Calculated properties

Q: What does r²SCAN with spin–orbit coupling give for copper magnesium tin selenide (Cu2MgSnSe4) (space group P-42m, no. 111) (remark: The undoped crystal's own electrons and holes change the coefficient by 10 μV/K or more up to 10²⁰ per cm³ at 300 K, up to 10²¹ at 600 K and up to 10²¹ at 900 K, and the second set's often at heavier doping and lower temperature too. Those values, of which some even have their sign reversed, hang on the overlap, and on giving electrons and holes the same relaxation time. r2SCAN can close a real gap. HSE06 gives these bands a gap of 0.40 eV)?
A: The intrinsic Seebeck coefficient at 300 K is 7 μV/K, the intrinsic Seebeck coefficient at 600 K is -2 μV/K and the intrinsic Seebeck coefficient at 900 K is -11 μV/K.